Simulation summary

Cl diffusion along the coincidence interface of Ir(111) with two sheets of graphene, matched at 13:16 surface cells, rotated by 13.9°, graphene strained by -0.5% and -0.5%; RPBE+D4 (remark: the same calculation in r2SCAN missed its lab check; an idealized interface; its electronic state is unsure; its dispersion energy is unsure); ΔE(Cl_Ir–V_Ir) vs. the lowest-energy Cl configuration there: 1.60 eV; energy difference between the Cl interstitial or interstitialcy and the most stable state of Cl there: 0.00 eV